DFT results

rev-vdW-DF2 gives solid Ni(C6H9O2)2 (C6H9O2 has SMILES CC(=O)C(C)=C(C)[O-]) (molecular crystal, space group P-1, 1 formula unit per primitive cell) (remark: this method missed its lab check on differences between like compounds; a free molecule has an imaginary mode; this functional's sublimation energies depend on the pseudopotentials) a ΔE_sub (static, no vibrations) of 135.9 kJ/mol, a molar sublimation enthalpy Δ_subH_m(298 K) of 130.7 kJ/mol, an energy cost of breaking up the lattice into free molecules without geometry relaxation of 139.0 kJ/mol and an energy change upon gas-phase geometry optimization of a molecule extracted from the crystal of -3.2 kJ/mol.
r²SCAN+rVV10//rev-vdW-DF2 gives solid Cr(CO)6 (molecular crystal, space group Pnma, 4 formula units per primitive cell) (remark: the same calculation in rev-vdW-DF2 missed its lab check on differences between like compounds) a ΔE_sub (static, no vibrations) of 84.4 kJ/mol and a molar sublimation enthalpy Δ_subH_m(298 K) of 79.6 kJ/mol.
rev-vdW-DF2 predicts that solid Cu(C8H13N2)2 (C8H13N2 has SMILES CN=C(C)C=C1CCC[N-]1) (molecular crystal, space group Pbca, 8 formula units per primitive cell, an ordered model of a disordered crystal) (remark: this method missed its lab check on differences between like compounds; this functional's sublimation energies depend on the pseudopotentials) has a ΔE_sub (static, no vibrations) of 143.9 kJ/mol, a subl. enthalpy (298 K, ΔE_static − 2RT approximation) of 138.9 kJ/mol, an energy cost of breaking up the lattice into free molecules without geometry relaxation of 147.7 kJ/mol and an energy change upon gas-phase geometry optimization of a molecule extracted from the crystal of -3.8 kJ/mol.
r²SCAN+rVV10//rev-vdW-DF2 predicts that solid Ru(cod)(C7H7F) (C7H7F has SMILES Cc1ccc(F)cc1) (molecular crystal, space group P21/c, 4 formula units per primitive cell, an ordered model of a disordered crystal) (remark: the same calculation in rev-vdW-DF2 missed its lab check on differences between like compounds) has a ΔE_sub (static, no vibrations) of 120.3 kJ/mol and a subl. enthalpy (298 K, ΔE_static − 2RT approximation) of 115.3 kJ/mol.
rev-vdW-DF2 predicts that solid-phase Fe(C5H5)2 (molecular crystal, space group P21/c, 2 formula units per primitive cell) (remark: this method missed its lab check on differences between like compounds; this functional's sublimation energies depend on the pseudopotentials) has a ΔE_sub (static, no vibrations) of 77.9 kJ/mol, a molar sublimation enthalpy Δ_subH_m(298 K) of 72.7 kJ/mol, an energy cost of breaking up the lattice into free molecules without geometry relaxation of 82.3 kJ/mol and an energy change upon gas-phase geometry optimization of a molecule extracted from the crystal of -4.4 kJ/mol.
PBE0-D4//rev-vdW-DF2 predicts that the sublimation Ga2(C2H7N2)2H4(s) → Ga2(C2H7N2)2H4(g) (C2H7N2 has SMILES CN(C)[NH-]) (molecular crystal, space group Cc, 2 formula units per primitive cell) (remark: the same calculation in rev-vdW-DF2 missed its lab check on differences between like compounds) has a ΔE_sub (static, no vibrations) of 104.7 kJ/mol, a molar sublimation enthalpy Δ_subH_m(298 K) of 99.2 kJ/mol and a D4 dispersion contribution to the static sublimation energy of 93.8 kJ/mol.
PBE0-D4//rev-vdW-DF2 gives solid Al(C10H18N3)H2 (C10H18N3 has SMILES CN(C)Cc1ccc(CN(C)C)[n-]1) (molecular crystal, space group P21/c, 4 formula units per primitive cell) (remark: the same calculation in rev-vdW-DF2 missed its lab check on differences between like compounds) a ΔE_sub (static, no vibrations) of 93.0 kJ/mol, a subl. enthalpy (298 K, ΔE_static − 2RT approximation) of 88.1 kJ/mol and a D4 dispersion contribution to the static sublimation energy of 89.8 kJ/mol.
r²SCAN-D4//rev-vdW-DF2 gives solid Rh(C15H27Si)(C6H10) (C15H27Si has SMILES Cc1c(C)c([Si](C)(C)C(C)(C)C)[c-](C)c1C, C6H10 has SMILES C=C(C)C(=C)C) (molecular crystal, space group P-1, 2 formula units per primitive cell) (remark: the same calculation in rev-vdW-DF2 missed its lab check on differences between like compounds) a ΔE_sub (static, no vibrations) of 113.7 kJ/mol, a subl. enthalpy (298 K, ΔE_static − 2RT approximation) of 108.7 kJ/mol and a D4 dispersion contribution to the static sublimation energy of 81.1 kJ/mol.
r²SCAN-D4//rev-vdW-DF2 gives the sublimation 1/2 Sb2Cl10(s) → Cl5Sb(g) (SMILES [Cl][Sb-]1([Cl])([Cl])([Cl])[Cl+][Sb-]([Cl])([Cl])([Cl])([Cl])[Cl+]1) (molecular crystal, space group P21/c, 4 formula units per primitive cell) (remark: the same calculation in rev-vdW-DF2 missed its lab check on differences between like compounds) a ΔE_sub (static, no vibrations) of 67.6 kJ/mol and a molar sublimation enthalpy Δ_subH_m(298 K) of 62.7 kJ/mol.
rev-vdW-DF2 gives solid SiI4 (molecular crystal, space group Pa-3, 8 formula units per primitive cell) (remark: this method missed its lab check on differences between like compounds; this functional's sublimation energies depend on the pseudopotentials) a ΔE_sub (static, no vibrations) of 87.1 kJ/mol, a molar sublimation enthalpy Δ_subH_m(298 K) of 82.2 kJ/mol, an energy cost of breaking up the lattice into free molecules without geometry relaxation of 87.4 kJ/mol and an energy change upon gas-phase geometry optimization of a molecule extracted from the crystal of -0.3 kJ/mol.
rev-vdW-DF2 predicts that solid Pd(C9H12F6NO2)2 (C9H12F6NO2 has SMILES COCCN=C(C)CC([O-])(C(F)(F)F)C(F)(F)F) (molecular crystal, space group P-1, 1 formula unit per primitive cell) (remark: this method missed its lab check on differences between like compounds; this functional's sublimation energies depend on the pseudopotentials) has a ΔE_sub (static, no vibrations) of 162.7 kJ/mol, a molar sublimation enthalpy Δ_subH_m(298 K) of 157.0 kJ/mol, an energy cost of breaking up the lattice into free molecules without geometry relaxation of 174.2 kJ/mol and an energy change upon gas-phase geometry optimization of a molecule extracted from the crystal of -11.5 kJ/mol.
rev-vdW-DF2 gives solid Ru(C5H4Cl)(C5H5) (C5H4Cl has SMILES Clc1cc[cH-]c1) (molecular crystal, space group P21/c, 8 formula units per primitive cell, hypothetical packing copied from the Fe analogue, an ordered model of a disordered crystal) (remark: this method missed its lab check on differences between like compounds; this functional's sublimation energies depend on the pseudopotentials) a ΔE_sub (static, no vibrations) of 88.8 kJ/mol, a subl. enthalpy (298 K, ΔE_static − 2RT approximation) of 83.8 kJ/mol, an energy cost of breaking up the lattice into free molecules without geometry relaxation of 90.5 kJ/mol and an energy change upon gas-phase geometry optimization of a molecule extracted from the crystal of -1.7 kJ/mol.
PBE0-D4//rev-vdW-DF2 gives solid Zr(C5H5)2(CH6B)2 (CH6B has SMILES [BH3-]C) (molecular crystal, space group Pna21, 4 formula units per primitive cell) (remark: the same calculation in rev-vdW-DF2 missed its lab check on differences between like compounds) a ΔE_sub (static, no vibrations) of 102.3 kJ/mol, a subl. enthalpy (298 K, ΔE_static − 2RT approximation) of 97.3 kJ/mol and a D4 dispersion contribution to the static sublimation energy of 98.4 kJ/mol.
PBE0-D4//rev-vdW-DF2 predicts that solid Al2(C5H12N2)(Me)4 (molecular crystal, space group P2/c, 2 formula units per primitive cell) (remark: the same calculation in rev-vdW-DF2 missed its lab check on differences between like compounds) has a ΔE_sub (static, no vibrations) of 95.0 kJ/mol, a molar sublimation enthalpy Δ_subH_m(298 K) of 90.0 kJ/mol and a D4 dispersion contribution to the static sublimation energy of 92.1 kJ/mol.
r²SCAN+rVV10//rev-vdW-DF2 gives solid Bi(C7H14NS2)3 (C7H14NS2 has SMILES CCCCN(CC)C(=S)[S-]) (molecular crystal, space group P-1, 2 formula units per primitive cell) (remark: the same calculation in rev-vdW-DF2 missed its lab check on differences between like compounds) a ΔE_sub (static, no vibrations) of 261.2 kJ/mol and a subl. enthalpy (298 K, ΔE_static − 2RT approximation) of 256.3 kJ/mol.
PBE0-D4//rev-vdW-DF2 gives solid Cr(hfac)3 (molecular crystal, space group P21/c, 4 formula units per primitive cell) (remark: the same calculation in rev-vdW-DF2 missed its lab check on differences between like compounds) a ΔE_sub (static, no vibrations) of 106.1 kJ/mol, a subl. enthalpy (298 K, ΔE_static − 2RT approximation) of 101.1 kJ/mol and a D4 dispersion contribution to the static sublimation energy of 127.5 kJ/mol.
r²SCAN-D4//rev-vdW-DF2 predicts that solid Zn(acac)2(py) (molecular crystal, space group P21/c, 4 formula units per primitive cell) (remark: the same calculation in rev-vdW-DF2 missed its lab check on differences between like compounds) has a ΔE_sub (static, no vibrations) of 152.9 kJ/mol, a subl. enthalpy (298 K, ΔE_static − 2RT approximation) of 148.0 kJ/mol and a D4 dispersion contribution to the static sublimation energy of 83.8 kJ/mol.
rev-vdW-DF2 predicts that solid Mo(C8H10)(CO)3 (C8H10 has SMILES Cc1cccc(C)c1) (molecular crystal, space group P21/m, 2 formula units per primitive cell, hypothetical packing copied from the Cr analogue) (remark: this method missed its lab check on differences between like compounds; this functional's sublimation energies depend on the pseudopotentials) has a ΔE_sub (static, no vibrations) of 110.3 kJ/mol, a molar sublimation enthalpy Δ_subH_m(298 K) of 104.4 kJ/mol, an energy cost of breaking up the lattice into free molecules without geometry relaxation of 113.7 kJ/mol and an energy change upon gas-phase geometry optimization of a molecule extracted from the crystal of -3.4 kJ/mol.
r²SCAN-D4//rev-vdW-DF2 gives the sublimation Al2(C7H17N2O)2(Me)4(s) → Al2(C7H17N2O)2(Me)4(g) (C7H17N2O has SMILES CN(C)CC([O-])CN(C)C) (molecular crystal, space group P-1, 1 formula unit per primitive cell, hypothetical packing copied from the In analogue, an ordered model of a disordered crystal) (remark: the same calculation in rev-vdW-DF2 missed its lab check on differences between like compounds) a ΔE_sub (static, no vibrations) of 115.4 kJ/mol, a subl. enthalpy (298 K, ΔE_static − 2RT approximation) of 110.4 kJ/mol and a D4 dispersion contribution to the static sublimation energy of 89.2 kJ/mol.
r²SCAN-D4//rev-vdW-DF2 gives solid Ba(diglyme)(C2H12B2N)2 (C2H12B2N has SMILES [BH3-][N+]([BH3-])(C)C) (molecular crystal, space group Pnma, 4 formula units per primitive cell, hypothetical packing copied from the Ca analogue) (remark: the same calculation in rev-vdW-DF2 missed its lab check on differences between like compounds) a ΔE_sub (static, no vibrations) of 128.9 kJ/mol, a subl. enthalpy (298 K, ΔE_static − 2RT approximation) of 123.9 kJ/mol and a D4 dispersion contribution to the static sublimation energy of 69.5 kJ/mol.
PBE0-D4//rev-vdW-DF2 predicts that solid C6H20N4Si (SMILES CN(C)N[Si](C)(C)NN(C)C) (molecular crystal, space group P-1, 2 formula units per primitive cell) (remark: the same calculation in rev-vdW-DF2 missed its lab check on differences between like compounds) has a ΔE_sub (static, no vibrations) of 81.9 kJ/mol, a molar sublimation enthalpy Δ_subH_m(298 K) of 75.2 kJ/mol and a D4 dispersion contribution to the static sublimation energy of 82.8 kJ/mol.
rev-vdW-DF2 gives the sublimation Y2(C2H12B2N)6(s) → Y2(C2H12B2N)6(g) (C2H12B2N has SMILES [BH3-][N+]([BH3-])(C)C) (molecular crystal, space group Pna21, 4 formula units per primitive cell) (remark: this method missed its lab check on differences between like compounds; this functional's sublimation energies depend on the pseudopotentials) a ΔE_sub (static, no vibrations) of 210.0 kJ/mol, a subl. enthalpy (298 K, ΔE_static − 2RT approximation) of 205.0 kJ/mol, an energy cost of breaking up the lattice into free molecules without geometry relaxation of 216.3 kJ/mol and an energy change upon gas-phase geometry optimization of a molecule extracted from the crystal of -6.3 kJ/mol.
r²SCAN+rVV10//rev-vdW-DF2 predicts that solid Ga(C11H24NOS)3 (C11H24NOS has SMILES CCN(CC)CC([O-])CSC(C)(C)C) (molecular crystal, space group P-1, 2 formula units per primitive cell) (remark: the same calculation in rev-vdW-DF2 missed its lab check on differences between like compounds) has a ΔE_sub (static, no vibrations) of 216.0 kJ/mol and a subl. enthalpy (298 K, ΔE_static − 2RT approximation) of 211.0 kJ/mol.
r²SCAN-D4//rev-vdW-DF2 predicts that solid Mo(C4H6)(C5H5)(allyl) (C4H6 has SMILES C=CC=C) (molecular crystal, space group P21/c, 4 formula units per primitive cell) (remark: the same calculation in rev-vdW-DF2 missed its lab check on differences between like compounds) has a ΔE_sub (static, no vibrations) of 93.2 kJ/mol, a subl. enthalpy (298 K, ΔE_static − 2RT approximation) of 88.2 kJ/mol and a D4 dispersion contribution to the static sublimation energy of 57.3 kJ/mol.
r²SCAN+rVV10//rev-vdW-DF2 predicts that solid Mo(C5H4tBu)2(Se2) (molecular crystal, space group P21/c, 4 formula units per primitive cell) (remark: the same calculation in rev-vdW-DF2 missed its lab check on differences between like compounds) has a ΔE_sub (static, no vibrations) of 150.4 kJ/mol and a subl. enthalpy (298 K, ΔE_static − 2RT approximation) of 145.4 kJ/mol.
r²SCAN+rVV10//rev-vdW-DF2 predicts that solid Mn(C14H23)2 (C14H23 has SMILES CC(C)c1cc(C(C)C)c(C(C)C)[cH-]1) (molecular crystal, space group P-1, 1 formula unit per primitive cell) (remark: the same calculation in rev-vdW-DF2 missed its lab check on differences between like compounds) has a ΔE_sub (static, no vibrations) of 154.2 kJ/mol and a subl. enthalpy (298 K, ΔE_static − 2RT approximation) of 149.2 kJ/mol.
r²SCAN-D4//rev-vdW-DF2 gives the sublimation Al2(C4H10NO)2(Me)4(s) → Al2(C4H10NO)2(Me)4(g) (C4H10NO has SMILES CNCCC[O-]) (molecular crystal, space group P21/c, 2 formula units per primitive cell) (remark: the same calculation in rev-vdW-DF2 missed its lab check on differences between like compounds) a ΔE_sub (static, no vibrations) of 126.2 kJ/mol, a molar sublimation enthalpy Δ_subH_m(298 K) of 120.6 kJ/mol and a D4 dispersion contribution to the static sublimation energy of 70.3 kJ/mol.
rev-vdW-DF2 gives solid Zn(C8H17N2)2 (C8H17N2 has SMILES C=C([N-]N(C)C)C(C)(C)C) (molecular crystal, space group P-1, 2 formula units per primitive cell) (remark: this method missed its lab check on differences between like compounds; this functional's sublimation energies depend on the pseudopotentials) a ΔE_sub (static, no vibrations) of 118.3 kJ/mol, a subl. enthalpy (298 K, ΔE_static − 2RT approximation) of 113.3 kJ/mol, an energy cost of breaking up the lattice into free molecules without geometry relaxation of 122.7 kJ/mol and an energy change upon gas-phase geometry optimization of a molecule extracted from the crystal of -4.4 kJ/mol.
PBE0-D4//rev-vdW-DF2 predicts that the reaction 2 ZrCl4(s) = Zr2Cl8(g) (chain structure, space group P2/c, 2 formula units per primitive cell) (remark: the same calculation in rev-vdW-DF2 missed its lab check on differences between like compounds) has a ΔE_sub (static, no vibrations) of 150.2 kJ/mol and a molar sublimation enthalpy Δ_subH_m(298 K) of 145.5 kJ/mol.
r²SCAN-D4//rev-vdW-DF2 gives solid C22H49N3Si3 (SMILES C[Si](C)(C)N(C(=NC1CCCCC1)N([Si](C)(C)C)[Si](C)(C)C)C1CCCCC1) (molecular crystal, space group P-1, 2 formula units per primitive cell) (remark: the same calculation in rev-vdW-DF2 missed its lab check on differences between like compounds) a ΔE_sub (static, no vibrations) of 120.2 kJ/mol, a molar sublimation enthalpy Δ_subH_m(298 K) of 117.6 kJ/mol and a D4 dispersion contribution to the static sublimation energy of 92.0 kJ/mol.
PBE0-D4//rev-vdW-DF2 gives the sublimation Mg2(iPr-amd)4(s) → Mg2(iPr-amd)4(g) (molecular crystal, space group C2/c, 2 formula units per primitive cell) (remark: the same calculation in rev-vdW-DF2 missed its lab check on differences between like compounds) a ΔE_sub (static, no vibrations) of 136.2 kJ/mol, a subl. enthalpy (298 K, ΔE_static − 2RT approximation) of 131.2 kJ/mol and a D4 dispersion contribution to the static sublimation energy of 164.0 kJ/mol.
PBE0-D4//rev-vdW-DF2 gives solid Cu(C4H2Cl6N3)2 (C4H2Cl6N3 has SMILES N=C(N=C([NH-])C(Cl)(Cl)Cl)C(Cl)(Cl)Cl) (molecular crystal, space group P-1, 1 formula unit per primitive cell) (remark: the same calculation in rev-vdW-DF2 missed its lab check on differences between like compounds) a ΔE_sub (static, no vibrations) of 163.9 kJ/mol, a molar sublimation enthalpy Δ_subH_m(298 K) of 159.6 kJ/mol and a D4 dispersion contribution to the static sublimation energy of 193.2 kJ/mol.